crystal & space group & system & method & remark & result \\
\hline
RbMgAuTe$_2$ & No. 67 & - & GW (G0W0@PBE) & - & calculated smallest direct gap 3.161 eV \\
TiSiC$_2$ & No. 186 & - & PET-OMAD-S+D3(BJ) (machine-learned potential) & without LO-TO splitting & top optical phonon 806 cm-1 \\
LiBa$_2$CuP$_2$ & No. 187 & - & DFT-PBEsol & doubtful: the gap is so narrow that the bands may be inverted & hole mass (harmonic mean over directions) 0.198 m_e \\
In$_3$Ga$_2$AlP$_2$As$_4$ & No. 1 & - & rSCAN & doubtful: it includes the strain energy of another functional's geometry & energy of mixing from Ga5AlP2As4 and In5AlP2As4 in the R3 structure 9.791 meV/atom \\
Tl$_2$Ga$_2$S$_3$Te & No. 156 & at 0.5 GPa & r2SCAN+D3(BJ) & without LO-TO splitting & top optical phonon 280 cm-1 \\
Kr (krypton) & No. 223 & - & DFT (LDA) & - & volume 40.1 Å³/atom \\
ZnIn$_3$PTe$_4$ & No. 1 & - & DFT (LDA) & - & volume 30.4 Å³/atom \\
ScInZnSe$_3$ & No. 63 & +2% biaxial strain in the (010) plane & DFT-PBEsol & without LO-TO splitting & top optical phonon 251 cm-1 \\
CsCaCl$_3$ (cesium calcium chloride) & No. 127 & - & DFT-r2SCAN & - & volume 31.7 Å³/atom \\
Mg4SSeTe2 & P3m1 & - & rSCAN & - & calculated smallest direct gap 2.303 eV \\
InGaTeS$_2$ & No. 36 & - & rVV10 & - & energy of formation -0.57 eV/atom \\
Cl4InK2Rb & P2/m, no. 10 & - & DFT-PBEsol & - & elastic Debye temperature 185.9 K \\